Calculated properties

compound  space group  system  theory  result
Ag7 Ga7 Re1 S12 Te4 Zn1  No. 1  -  DFT-r2SCAN  net spin moment 0.00 μB/atom
P1 W2(102) surface  No. 11  -  DFT-r2SCAN  specific surface energy 2.43 J/m2
Zr3Si2AsSe3  Pmmn  (001) surface  DFT-r2SCAN  specific surface energy 0.13 J/m2
La2 Ni2 S1(0001) surface  No. 166  spin-unpolarized  DFT-PBEsol  vacuum work function 4.36 eV